At the r²SCAN level, a Zn atom (neighbours O at 1.91, 1.94, 2.07 and 2.11 Å; nearest metal Zn at 2.84 Å; 5.12 Å from the defect) at an O vacancy holding two H (charge +1; as H2; the missing O was bonded to 1 In, 1 Ga and 1 Zn; nearest metals In at 2.1 Å, Zn at 2.4 Å, Zn at 2.9 Å, Ga at 3.0 Å and Ga at 3.2 Å) in amorphous InGaZnO4 (cooled at 3 K/ps) (remark: a learned potential made the glass; it may ionize in a larger cell; this form is never the stable one in HSE06) shows a local s spin magnetization inside the PAW sphere of 0.009 electrons, a p spin population ρp inside the atom's PAW sphere of 0.005 electrons and a net spin of d character in the atom's projector augmented-wave sphere of -0.001 electrons.
At the PBEsol level, the band of the O-H stretch of OH bonded to Si (2 modes per cell) at the reacting site before the step O-H* + SiH3(NiPr2) → O-SiH3* + HNiPr2 on α-cristobalite SiO2(101) surface with 4.9 single silanol groups per nm² (simulation cell of 1.6 nm²) (remark: not checked against measurements; rough, from few k-points) shows a total in-plane IR intensity per cell (both components added) of 800 km/mol.